First-principles data

Lu$_2$SF$_4$ [P4/mbm, no. 127], ion: Sb3+ | r2SCAN with spin-orbit coupling, ΔSCF scaled to measurement | E$_{abs}$(Sb³⁺, A band) 3.9 eV
GaLaBr$_4$Cl$_2$ [P2, no. 3], ion: Sb3+ | r2SCAN with spin-orbit coupling, ΔSCF scaled to measurement | E$_{abs}$(Sb³⁺, A band) 3.16 eV